{"formula": "Hf4Mo", "sg": "R-3m, no. 166", "xc": "r2SCAN", "intrinsic resistivity at 300 K [micro-ohm cm]": 37.5}
{"formula": "PtGeTe", "sg": "Pmn21, no. 31", "xc": "PBEsol", "intrinsic resistivity at 300 K [micro-ohm cm]": 20.7}
{"formula": "Ta2Ru2IrCo3", "sg": "C2/m", "xc": "PBEsol", "intrinsic resistivity at 300 K [micro-ohm cm]": 18.8}
{"formula": "ZnV4GaC2", "sg": "P-6m2, no. 187", "xc": "PBEsol", "intrinsic resistivity at 300 K [micro-ohm cm]": 32.2}
{"formula": "AuAg", "sg": "I41/amd, no. 141", "xc": "PBEsol", "intrinsic resistivity at 300 K [micro-ohm cm]": 2.5}
{"formula": "Pt2Au", "sg": "I4/mmm, no. 139", "case": "on the lattice of Pt2Pd", "xc": "PBEsol", "intrinsic resistivity at 300 K [micro-ohm cm]": 7.4}
{"formula": "Ti5MoAu2", "sg": "P-4m2, no. 115", "xc": "PBEsol", "intrinsic resistivity at 300 K [micro-ohm cm]": 45.5}
{"formula": "WPd3", "sg": "I4/mmm, no. 139", "xc": "PBEsol", "intrinsic resistivity at 300 K [micro-ohm cm]": 17.2}